With GGA-PBEsol, we obtain for a neutral O interstitial (O_i) in Fr2NaFeCl6 (Fm-3m, No. 225) (30-atom cell, from the pure elements) a formation enthalpy of 2.89 eV. With LDA, we obtain for BaMg4Ge3 (P4/mmm, No. 123) an electronic DOS in a window of about ±0.4 eV centered on the Fermi energy of 0.191 states/eV per atom. With r²SCAN, we obtain for a Nb-for-Si substitution (Nb_Si) in sinoite (Si2N2O) (1 in 16) a calculated largest gap near EF of 2.708 eV and a calculated electronic gap between occupied and empty levels of 0.994 eV. Calculations on a neutral Cd-site vacancy (V_Cd) (site 4 of 4) in Cd4ZnSSe4 (R3m, No. 160) (30-atom cell) with LC-ωPBE (remark: doubtful: the moment doesn't fit the electron count, so bands are partly filled on this k-mesh) yield a calculated largest gap near EF of 2.084 eV, a calculated electronic gap between occupied and empty levels of 0.000 eV, a M_tot per cell of 1 μB and a maximum site-projected spin moment of 0.546 μB. Calculations on ordered Mg0.75Cd0.25B2 (P6/mmm, No. 191) with GGA-PBEsol yield an electronic DOS in a window of about ±0.4 eV centered on the Fermi energy of 0.213 states/eV per atom and a formation energy referenced to the P6/mmm phases of MgB2 and CdB2 of 3.792 meV/atom. With LDA, we obtain for Y2CI2 (R-3m, No. 166) a calculated minimum direct band gap of 0.749 eV. With AM05, we obtain for SrRuPb2O6 (P21/c, No. 14) (remark: doubtful: it includes the strain energy of another functional's geometry) a ΔHf of -1.43 eV/atom. Calculations on a Ca-for-Y substitution (Ca_Y) (site 1 of 2) in Y2Te3 (Fddd, No. 70) (1 in 16) with r²SCAN yield a unit-cell edge length a of 8.748 Å, a unit-cell edge length b of 12.34 Å, a unit-cell edge length c of 26.25 Å, a mean dopant–neighbour distance over the 6 closest atoms of 3.154 Å and an atomic volume change ΔΩ/Ω0 of -0.049 %. Calculations on a Nb-for-W substitution (Nb_W) (next to 6 V and 2 W) in V3W5 (Im-3m, No. 229) (1 in 20) with GGA-PBEsol yield an electronic DOS in a window of about ±0.4 eV centered on the Fermi energy of 0.688 states/eV per atom. Calculations on a S-for-N substitution (S_N) (next to 3 Hf and 3 Zr) in Hf3ZrC3N (Cm, No. 8) (1 in 6) with OFR2 (remark: doubtful: it includes the strain energy of another functional's geometry) yield a substitutional energy of 1.77 eV. With r²SCAN, we obtain for a thin (001)-oriented layer of AuBi (about 12 Å thick, with Cu for the outermost Au) an electronic DOS in a window of about ±0.2 eV centered on the Fermi energy of 0.387 states/eV per atom. Calculations on the (110) Sn2HgS3 surface (I4/mmm, No. 139) (11.5 Å film) with HSE06 yield an electron affinity of 3.64 eV. With GGA-PBEsol, we obtain for the (11-20) Li2NbVSe4 surface (P-6m2, No. 187) (3.4 Å film) an E_vac − EF of 4.80 eV. Calculations on a Fe-for-Ni substitution (Fe_Ni) in PtNiCu2 (I4/mmm, No. 139) (1 in 8) with GGA-PBEsol yield an electronic DOS in a window of about ±0.4 eV centered on the Fermi energy of 1.178 states/eV per atom, a spin polarization near the Fermi level of -12.48 %, a M_tot per cell of 4.763 μB and a maximum site-projected spin moment of 3.059 μB. With GGA-PBEsol, we obtain for a Mo-for-Zn substitution (Mo_Zn) in stannite Cu2ZnGeS4 (I-42m, No. 121) (1 in 5) (remark: doubtful: the moment doesn't fit the electron count, so bands are partly filled on this k-mesh) a M_tot per cell of 1.274 μB and a maximum site-projected spin moment of 0.624 μB. With GGA-PBEsol, we obtain for a neutral In-on-P antisite (In_P) (site 2 of 3) in ordered InP0.5Sb0.5 (Pm, No. 6) (24-atom cell, from the pure elements) (remark: doubtful) a formation enthalpy of 1.67 eV. With r²SCAN, we obtain for a (001) film of Zr3NbBi (about 11 Å thick (on the ordered crystal's own axes), with Sn for the outermost Bi) an electronic DOS in a window of about ±0.2 eV centered on the Fermi energy of 1.196 states/eV per atom. Calculations on BaSr2TaN3 (Amm2, No. 38) with HSE06 yield an average electron effective mass of 0.70 m₀. Calculations on a Zn-for-Ge substitution (Zn_Ge) in Y5Ge3 (P63/mcm, No. 193) (1 in 12) with r²SCAN+SOC yield an electronic DOS in a window of about ±0.4 eV centered on the Fermi energy of 0.576 states/eV per atom. With HSE06, we obtain for the (010) Y3Sc2InN6 surface (Cmmm, No. 65) (7.1 Å film) an average nearest-neighbor distance of 2.262 Å, a height difference between the highest and lowest nuclei in the film of 4.784 Å and a shortest interatomic distance d_min of 2.165 Å. With N12-SX, we obtain for an atomically thin sheet of NiCuC4N4 an electron affinity of 3.11 eV. With PET-OMat-S (machine-learned potential), we obtain for SrV2O6 (C2/c, No. 15) an isotropic shear modulus μ (Hill approximation) of 12.12 GPa, a Young's modulus (Voigt–Reuss–Hill average) of 31.90 GPa, a Voigt-Reuss-Hill Poisson ratio ν_VRH of 0.316, a polycrystalline longitudinal elastic wave velocity vl of 4.000 km/s, a polycrystalline shear wave velocity of 2.076 km/s and a θD from the mean sound velocity of 260.5 K. Calculations on a thin (010)-oriented layer of Fe2C (about 10 Å thick, with Mn for the outermost Fe) with HSE06 yield a calculated bandgap of 0.00 eV. With vdW-DF, we obtain for Ca2Rh3Ni (R-3m) an electronic DOS in a window of about ±0.4 eV centered on the Fermi energy of 0.954 states/eV per atom. With r²SCAN+rVV10, we obtain for a neutral Te-on-W antisite (Te_W) in Ti2WMoTe8 (P-6m2, No. 187) (48-atom cell) an electronic DOS in a window of about ±0.4 eV centered on the Fermi energy of 0.415 states/eV per atom. Calculations on an Ag-for-Ge substitution (Ag_Ge) in cristobalite-type GeO2 (P41212, No. 92) (1 in 8) with HSE06 yield a calculated largest gap near EF of 2.145 eV, a calculated electronic gap between occupied and empty levels of 0.622 eV, a M_tot per cell of 1 μB and a maximum site-projected spin moment of 0.301 μB. In experiments on undoped GeO2 (rutile, P42/mnm), the band gap is 4.68 eV. With PET-OMat-S (machine-learned potential), we obtain for Au3TaSe4 (P-43m) an isotropic shear modulus μ (Hill approximation) of 11.87 GPa, a Young's modulus (Voigt–Reuss–Hill average) of 31.19 GPa, a single-crystal elastic constant C11 of 48.88 GPa, a single-crystal elastic constant C12 of 17.52 GPa, a single-crystal elastic constant C44 of 9.84 GPa and a Voigt-Reuss-Hill Poisson ratio ν_VRH of 0.314. With GGA-PBEsol, we obtain for a neutral Kr interstitial in Au3Ag12In (P4/mmm) (32-atom cell, from the pure elements) a formation enthalpy of 7.59 eV. With PET-MAD-S 1.6 (machine-learned potential), we obtain for Ba3Se2Po (P-3m1, No. 164) a ΔHf of -2.24 eV/atom. Calculations on the (11-20) CoNi2Cu surface (R-3m, No. 166) (3.7 Å film) with HSE06 yield an E_vac − EF of 4.17 eV. With SevenNet-0 (machine-learned potential), we obtain for VFeMnGeN (Fmmm, No. 69) an ω_max(Γ) of the simulation cell of 491.4 cm^-1. With GGA-PBEsol, we obtain for Ba2Mn2As2O (C2/m) a maximum site-projected spin moment of 3.173 μB.